Computed values

Calculations on Ag5Au5Zn2 in #12 with DFT-r2SCAN yield a magnetic moment per atom of 0.00 Bohr magnetons per atom.